Calculated properties

crystal; system; functional; remark; result
amorphous WO3 with an OH density of 4.1 nm⁻², as a model of native W oxide; "MoO2Cl2 adsorbed on a full inhibitor layer of acetic acid (bound by AcOH + OH* → C2H3O2* + H2O; 3.4 per nm²), in-plane cell area 1.46 nm², pressure of the gas 10 Pa"; transition-state theory on optB88-vdW//r²SCAN+rVV10; "not checked against measurements; one patch of a glass that a learned potential made; with estimated vibrations"; log10 of the fractional coverage of physisorbed or chemisorbed intact molecules in equilibrium with the gas at 400 °C, not counting reactions -6.9
gas-phase ion-pair formation e⁻ + SiMe2Br2 → SiMe2Br⁺ + Br⁻ + e⁻; -; CCSD(T)//ωB97X-D3(BJ); not checked against measurements; thermodynamic threshold (T = 0 K) 7.58 eV
surface-hydroxylated m-HfO2(-111) (2.3 OH_t and 2.3 OH_br per nm²); Zr atom (bonded to 4 N, and to 2 O of the surface) of intact adsorbed Zr(NMe2)4, areal coverage of 0.76 per square nanometer; PBEsol ΔSCF on r²SCAN+rVV10 geometries; "its lab check passed, but had no case like this; its calibration, in a metal, may not carry over; at best metastable, as a reacted form is lower; less sure for a transition metal in a compound"; Zr 3d5/2 core ionization energy (relative to the vacuum level of the surface with no adsorbate, calibrated using one experimental peak) 185.70 eV
4H-silicon carbide; Pb dopant on a C site, site 2b, first coordination shell 4 × Si, average site–Si distance 1.88 Å; r2SCAN; this charge state isn't settled; "d_NN(Pb–Si) at q = +3 2.35 Å; Δr(Pb) from the lattice site, q = +3 0.08 Å; d_NN(Pb–Si) at q = +2 2.34 Å; Δr(Pb) from the lattice site, q = +2 0.07 Å"